DFT results

Crystal; Symmetry; Case; Theory; Remark; Result
film of tetragonal Zr3Te(100) on rock-salt lithium fluoride (100); -; -; r2SCAN+rVV10 with HSE06 band edges; this method failed a lab check: a barrier's change between two metals on one substrate; "n-type SBH 4.02 eV; p-type SBH 7.83 eV"
β-Al0.25Ga1.75O3/β-AlGaO3 on β-Ga2O3(001); -; -; a dielectric-dependent hybrid + spin-orbit coupling; -; "Ec(second layer) - Ec(first layer) 0.720 eV; calculated band gap Eg of the first layer 5.23 eV; calculated band gap Eg of the second layer 6.04 eV"
cubic potassium magnesium fluoride (100) on top of orthorhombic strontium bismuth tantalate (100); -; -; r2SCAN+rVV10; -; shortest interfacial contact distance 2.05 angstrom
film of AuPt on alumina; -; -; r2SCAN; "a learned potential made the glass; this method failed a lab check: effective work function on HfO₂"; Φm,eff 5.16 eV
hexagonal aluminum nitride (10-10) on top of hexagonal beryllium oxide (10-10); -; -; r2SCAN+rVV10; -; "work of separation 1.23 J m-2; shortest interfacial contact distance 1.69 angstrom; interface dipole barrier 0.260 eV"
P212121 As2O5(100) on Pm-3m Mg3NF3(100); -; -; r2SCAN+rVV10; -; "work of separation 1.38 J m-2; shortest interfacial contact distance 1.59 angstrom; interface dipole barrier 1.06 eV"
olivine-type BeAl2O4; -; partner: Ni(111); r2SCAN; -; "r²SCAN adhesion energy per unit area on nickel (111) 0.89 J m-2; wetting ratio with the nickel (111) surface calculated using the r²SCAN meta-GGA 0.21; r2SCAN interface energy with Ni(111) 3.40 J m-2"
ordered CaGe0.75Si0.25; Pm; partner: GaN(10-10); PBEsol with HSE06's edges; -; "electron Schottky barrier ΦBn at the interface with GaN(10−10) from PBEsol using HSE06 band edges 1.00 eV; p-type Schottky barrier height on GaN(10−10) (PBEsol with HSE06 band edges) 2.20 eV"
Fm-3m NaCl(100) on R-3m LaCuO2(01-12); -; -; r2SCAN+rVV10 with HSE06 band edges; -; "Ev(film) - Ev(substrate) -2.03 eV; Ec(film) - Ec(substrate) 0.836 eV"
rock-salt lithium hydride (100) on top of rhombohedral lithium cobalt oxide (0001), coincidence cell 2; -; -; r2SCAN+rVV10; -; "work of separation 0.828 J m-2; shortest interfacial contact distance 1.74 angstrom; interface dipole barrier 2.83 eV"
niobium/InGaAs2(110) stack; -; -; r2SCAN with HSE06 band edges; "this method failed a lab check: a barrier's change between two contacts on one III–V crystal; this method failed a lab check: a barrier's change between two nitrides or other such compounds on Si or Ge"; "n-type SBH -0.0926 eV; p-type SBH 0.612 eV"
rock-salt lithium fluoride (100) on top of tetragonal copper cadmium tin sulfide (001); -; -; r2SCAN+rVV10; -; "work of separation 0.310 J m-2; shortest interfacial contact distance 2.43 angstrom; interface dipole barrier -0.589 eV"